Formula  Space group  Case  Method  Remark  Result
monoclinic ZrO2  P21/c  S on O's site, on the O site with 3 Zr neighbours at a mean 2.09 Å, net spin 0 μB at charge +6 and 1 μB at charge +5, in a metastable form at charge +5  HSE06 + one-dimensional multiphonon theory  it has rearranged away from the named sites; one charge is never the lowest (negative U); an unsure charge correction; from an extrapolated curve; near or past the s-wave limit, so it only shows fast capture; such values missed their lab check badly, and real capture can be far faster  direct multiphonon electron capture cross-section at 300 K, charge state +6 1.1e-13 cm²; direct multiphonon electron capture cross-section at 150 K, charge state +6 1.7e-13 cm²; direct multiphonon electron capture cross-section at 450 K, charge state +6 9.9e-14 cm²; Cn (300 K, direct multiphonon capture, defect charge q = +6 before capture) 7.4e-07 cm³/s; activation energy of the electron capture cross-section near 300 K, charge state +6 -0.01 eV
CuAu-I ordered InGaAs2  P-4m2  In on As's site, net spin 1 μB at charge +1 and 0 μB at charge 0  HSE06 + one-dimensional multiphonon theory  other routes probably dominate; such values missed their lab check badly, and real capture can be far faster  direct multiphonon electron capture cross-section at 300 K, charge state +1 1e-16 cm²; direct multiphonon electron capture cross-section at 150 K, charge state +1 7.2e-17 cm²; direct multiphonon electron capture cross-section at 450 K, charge state +1 1e-16 cm²; Cn (300 K, direct multiphonon capture, defect charge q = +1 before capture) 6.3e-09 cm³/s; activation energy of the electron capture cross-section near 300 K, charge state +1 0.00 eV
baddeleyite-type HfO2  -  hafnium self-interstitial, N↑ − N↓ equivalent to 0 μB at q = +2 and 1 μB at q = +1  HISS + one-dimensional multiphonon theory with HSE06 coupling  a lower electronic state was found; near or past the s-wave limit, so it only shows fast capture; such values missed their lab check badly, and real capture can be far faster  direct multiphonon electron capture cross-section at 300 K, charge state +2 5.2e-15 cm²
4H-SiC  P63mc  Pt on Si's site, on the hexagonal site of Si, net spin 0 μB at charge +2 and 1 μB at charge +1  HISS + one-dimensional multiphonon theory with HSE06 coupling  such values missed their lab check badly, and real capture can be far faster  σp (direct multiphonon, 300 K, q = +1) 7.7e-20 cm²
GaN  -  rhenium substituting for gallium, N↑ − N↓ equivalent to 1 μB at q = +1 and 0 μB at q = 0  HISS + one-dimensional multiphonon theory with HSE06 coupling  other routes probably dominate; such values missed their lab check badly, and real capture can be far faster  direct multiphonon electron capture cross-section at 300 K, charge state +1 5.2e-19 cm²
Si  -  manganese in an interstitial position, N↑ − N↓ equivalent to 4 μB at q = +1 and 3 μB at q = 0  DD-r²SCAN + one-dimensional multiphonon theory with HSE06 coupling  from an extrapolated curve; near or past the s-wave limit, so it only shows fast capture; such values missed their lab check badly, and real capture can be far faster  direct multiphonon electron capture cross-section at 300 K, charge state +1 2.5e-15 cm²
α-quartz O2Si  -  tin substituting for silicon, N↑ − N↓ equivalent to 0 μB at q = 0 and 1 μB at q = -1  HSE06 + one-dimensional multiphonon theory  the same atoms are lower as another defect; one vibration describes it poorly; near or past the s-wave limit, so it only shows fast capture; such values missed their lab check badly, and real capture can be far faster  direct multiphonon electron capture cross-section at 300 K, charge state 0 5.2e-13 cm²; direct multiphonon electron capture cross-section at 150 K, charge state 0 7.2e-13 cm²; direct multiphonon electron capture cross-section at 450 K, charge state 0 4e-13 cm²; Cn (300 K, direct multiphonon capture, defect charge q = 0 before capture) 8.7e-06 cm³/s; activation energy of the electron capture cross-section near 300 K, charge state 0 -0.01 eV
InGaZnO4  P2/m  N on O's site, with its cations ordered, on the O site with 2 Ga + 2 Zn neighbours at a mean 1.99 Å, net spin 2 μB at charge +3 and 1 μB at charge +2  DD-r²SCAN + one-dimensional multiphonon theory with HSE06 coupling  one charge is never the lowest (negative U); the spin is unsure; an unsure charge correction; the repulsion is overstated; such values missed their lab check badly, and real capture can be far faster  σp (direct multiphonon, 300 K, q = +2) 8.2e-22 cm²
beta-N4Si3  -  gold substituting for silicon, total magnetic moment 0 μB for q = -1 and 1 μB for q = -2, metastable configuration at q = -2  r²SCAN + one-dimensional multiphonon theory with HSE06 coupling  the spin is unsure; other routes probably dominate; such values missed their lab check badly, and real capture can be far faster  σp (direct multiphonon, 300 K, q = -2) 3.2e-19 cm²
α-Al2O3  R-3c  interstitial O, net spin 1 μB at charge +1 and 0 μB at charge 0  HISS + one-dimensional multiphonon theory with HSE06 coupling  the carrier changes its orbital on the way; from an extrapolated curve; near or past the s-wave limit, so it only shows fast capture; depends on where the coupling is taken; such values missed their lab check badly, and real capture can be far faster  σp (direct multiphonon, 300 K, q = 0) 7.4e-14 cm²